{"compound": "Ir3MnPt", "space_group": "R3m", "system": "at 2.5 GPa", "method": "BLYP", "density of states within about 0.2 eV of the Fermi energy [states/eV per atom]": 1.093, "DOS spin polarization near E_F [%]": 4.52, "highest spin magnetic moment among all atomic sites [μB]": 1.195}
{"compound": "NbMo3S3Se5", "space_group": "P3m1", "system": "at 1 GPa", "method": "r²SCAN+D3(BJ)", "cell volume per atom [Å³ per atom]": 19.4}
{"compound": "CoY", "space_group": "Cmcm", "system": "-1% uniaxial strain along [100]", "method": "r2SCAN", "density of states within about 0.2 eV of the Fermi energy [states/eV per atom]": 0.942, "mean Fermi speed [10⁵ m/s]": 1.843, "E_strain [meV atom⁻¹]": 0.219, "uniaxial stress σ (positive in tension) [GPa]": -0.568}
{"compound": "AlBa2Zn", "space_group": "Imm2", "system": "-2.25% biaxial strain in the (100) plane", "method": "N12", "average in-plane stress (tensile positive) [GPa]": -1.666}